At the r2SCAN level, cesium manganese chloride (Cs₃MnCl₅) [I4/mcm] shows a ΔHf of -2.11 eV atom⁻¹.
At the SOGGA level, Al₈As₇Sb [I-42m] shows a ΔHf of -0.30 eV atom⁻¹.
According to HSE06, the Hf-Li-Zn compound HfLi₄Zn [F-43m] (remark: doubtful: it includes the strain energy of another functional's geometry) has a ΔHf of 0.26 eV atom⁻¹.
According to LDA, the Co-Pt-Ni compound Co₃PtNi₂ [P2/m] (remark: doubtful: it includes the strain energy of another functional's geometry) has a ΔHf of 0.05 eV atom⁻¹.
According to PET-OMAD-S (machine-learned potential), the Y-Pt-Pd-Zn compound Y₂Pt₃PdZn₂ [P3m1] has a ΔHf of -0.91 eV atom⁻¹.
At the LDA level, PtAl4Pb [P4/mmm] shows a ΔHf of -0.31 eV atom⁻¹.
At the PET-OMAD-S (machine-learned potential) level, the Zn-Cd-Ta-Pd compound ZnCd₃Ta₂Pd₁₈ [I4mm] shows a ΔHf of -0.41 eV atom⁻¹.
According to r2SCAN, Fe4Co6Pd5Pt [P-1] (remark: doubtful: it includes the strain energy of another functional's geometry) has a ΔHf of 0.00 eV atom⁻¹.
At the PET-OMAD-S (machine-learned potential) level, the Cu-Zn-Ga compound Cu₂Zn₃Ga₃ [R32] shows a ΔHf of -0.01 eV atom⁻¹.
At the AM05 level, PbCdSe2 [Pmc21] (remark: doubtful: it includes the strain energy of another functional's geometry) shows a ΔHf of -0.44 eV atom⁻¹.
At the optB88-vdW level, Mo₃VSSe₇ [Pm] (remark: doubtful: it includes the strain energy of another functional's geometry) shows a ΔHf of -0.74 eV atom⁻¹.
According to SevenNet-l3i5 (machine-learned potential), Pd7Al [I4/mmm] has a ΔHf of -0.34 eV atom⁻¹.
At the HSE06 level, the Fe-Pd compound Fe₇Pd [I4/mmm] (remark: doubtful: it includes the strain energy of another functional's geometry) shows a ΔHf of -0.04 eV atom⁻¹.
At the r²SCAN+rVV10 level, CdGe₂Br₆ [C2/m] shows a ΔHf of -0.91 eV atom⁻¹.
According to HSE06, barium hafnium zirconium phosphide (Ba₃HfZr₂P₆) [C2/m] has a ΔHf of -1.30 eV atom⁻¹.
At the SCAN level, scandium hafnium nitride (ScHfN) [P-6m2] (remark: doubtful: it includes the strain energy of another functional's geometry) shows a ΔHf of -1.39 eV atom⁻¹.
At the PBEsol level, the Fe-Al compound Fe₅Al₆ [Immm] shows a ΔHf of -0.29 eV atom⁻¹.
At the BEEF-vdW level, zirconium gallium phosphide (Zr₆GaP₂) [P-62m] (remark: doubtful: it includes the strain energy of another functional's geometry) shows a ΔHf of -0.84 eV atom⁻¹.
At the r²SCAN-L level, lutetium bismuth oxide (Lu₃BiO₆) [R-3] (remark: doubtful: it includes the strain energy of another functional's geometry) shows a ΔHf of -3.05 eV atom⁻¹.
According to WC, manganese tungsten nitride (MnWN₂) [P6₃/mmc] (remark: doubtful: it includes the strain energy of another functional's geometry) has a ΔHf of -0.74 eV atom⁻¹.
At the SCAN level, the Hg-Ag compound Hg₄Ag [I4/m] (remark: doubtful: it includes the strain energy of another functional's geometry) shows a ΔHf of 0.09 eV atom⁻¹.
At the MACE-MPA-0 (machine-learned potential) level, magnesium nickel phosphide (Mg₃Ni₃P₄) [P-43m] shows a ΔHf of -0.41 eV atom⁻¹.
At the r²SCAN+rVV10 level, tungsten aluminum selenide (WAlSe₄) [Cmmm] shows a ΔHf of -0.37 eV atom⁻¹.
At the PBEsol level, the Ta-Nb compound TaNb₂ [Cmmm] shows a ΔHf of 0.00 eV atom⁻¹.
At the LDA level, the Nb-Pt-In compound NbPtIn [P-62m] (remark: doubtful: it includes the strain energy of another functional's geometry) shows a ΔHf of -0.31 eV atom⁻¹.
According to r2SCAN, tungsten gallium carbide (W₂GaC) [R3m] has a ΔHf of 0.08 eV atom⁻¹.
At the PBEsol+D3 level, BaMg2Ag4 [I4/mmm] shows a ΔHf of -0.27 eV atom⁻¹.
According to PET-OMat-S (machine-learned potential), scandium palladium boride (ScPd₃B) [Pm-3m] has a ΔHf of -0.54 eV atom⁻¹.
At the MACE-MPA-0 (machine-learned potential) level, sodium orthoantimonate [P-43n] shows a ΔHf of -1.69 eV atom⁻¹. Experiment gives Na3SbO4 (phase not stated) a formation enthalpy of -352 kcal/mol, or -1.91 eV/atom (298 K).
According to RPA@r²SCAN, yttrium indium aluminum nitride (YIn₂AlN₄) [I4/mmm] has a ΔHf of -0.65 eV atom⁻¹.
At the r2SCAN level, AgInSe2 [Amm2] shows a ΔHf of -0.45 eV atom⁻¹. Experiment gives AgInSe2 (I-42d) a formation enthalpy of -241.8 kJ/mol.
According to PBEsol, lanthanum yttrium oxide [P2/c] has a ΔHf of -3.53 eV atom⁻¹.